Calculated properties

Task: estimate the r2SCAN+U result for Al2 Ni1 O5 in C2/c, No. 15.
Answer: ρ 4.53 g/cc and energy above the convex hull of competing phases 45 meV/atom

Q: What does r2SCAN give for Ge2 Nb1 O6 in P21/c, No. 14?
A: The ρ is 5.68 g/cc, the energy above the convex hull of competing phases is 48 meV/atom and the crystal binding energy relative to isolated atoms is 5.61 eV atom⁻¹.

Task: estimate the r2SCAN result for C3 Ga3 Hf2 Mn4 in Cmcm, No. 63.
Answer: ρ 9.07 g/cc, energy above the convex hull of competing phases 93 meV/atom, crystal binding energy relative to isolated atoms 5.16 eV atom⁻¹ and density of states at the Fermi level 0.35 per eV per atom

Task: estimate the r2SCAN+U result for BaNi2Cl6 in P-1.
Answer: ρ 3.22 g/cc and energy above the convex hull of competing phases 44 meV/atom

Task: estimate the r2SCAN+rVV10 result for Al1 Sc1 Se3 in P21/m, No. 11 (non-spin-polarized).
Answer: ρ 4.06 g/cc and crystal binding energy relative to isolated atoms 4.68 eV atom⁻¹

Q: What does r2SCAN give for Ca1 K6 Si8 in Pa-3, No. 205 (non-spin-polarized)?
A: The ρ is 1.55 g/cc and the crystal binding energy relative to isolated atoms is 3.10 eV atom⁻¹.

Q: What does rev-vdW-DF2 give for Ge1 In1 Te1 in R-3m, No. 166?
A: The ρ is 5.51 g/cc, the energy above the convex hull of competing phases is 32 meV/atom and the density of states at the Fermi level is 0.03 per eV per atom.

Task: estimate the r2SCAN result for Al4 Ir2 Mn1 in R-3m, No. 166.
Answer: ρ 8.71 g/cc, energy above the convex hull of competing phases -63 meV/atom, crystal binding energy relative to isolated atoms 5.40 eV atom⁻¹ and density of states at the Fermi level 0.26 per eV per atom

Task: estimate the r2SCAN+U result for Ca4TiO5 in Cmcm.
Answer: ρ 3.67 g/cc and energy above the convex hull of competing phases 94 meV/atom

Q: What does r2SCAN give for O2 Zr3 in Imm2, No. 44?
A: The ρ is 6.76 g/cc, the energy above the convex hull of competing phases is 31 meV/atom, the crystal binding energy relative to isolated atoms is 6.87 eV atom⁻¹ and the density of states at the Fermi level is 0.07 per eV per atom.

Q: What does r2SCAN+U give for Ni2CoMoO6 in Pna21?
A: The ρ is 5.66 g/cc and the energy above the convex hull of competing phases is 80 meV/atom.

Q: What does r2SCAN give for Cl6 Ge1 In1 Rb1 in P21, No. 4?
A: The ρ is 2.74 g/cc, the energy above the convex hull of competing phases is 37 meV/atom and the crystal binding energy relative to isolated atoms is 3.07 eV atom⁻¹.

Q: What does r2SCAN give for Co3 Fe1 Ir1 Th1 in P-6m2, No. 187?
A: The ρ is 11.80 g/cc, the energy above the convex hull of competing phases is 273 meV/atom, the crystal binding energy relative to isolated atoms is 5.48 eV atom⁻¹ and the density of states at the Fermi level is 0.97 per eV per atom.

Task: estimate the r2SCAN result for CaB2O4 (calcium metaborate) in Pbcn, No. 60.
Answer: ρ 2.71 g/cc, energy above the convex hull of competing phases 22 meV/atom and crystal binding energy relative to isolated atoms 6.60 eV atom⁻¹
As measured, it has a density of 2.702 g/cm³ (I).

Task: estimate the r2SCAN+U result for Cr1 O5 V1 in P4/n, No. 85.
Answer: ρ 3.56 g/cc and energy above the convex hull of competing phases 77 meV/atom

Q: What does r2SCAN give for Ag6 La1 Ti1 in Pm, No. 6?
A: The ρ is 8.72 g/cc, the energy above the convex hull of competing phases is 25 meV/atom, the crystal binding energy relative to isolated atoms is 3.37 eV atom⁻¹ and the density of states at the Fermi level is 0.46 per eV per atom.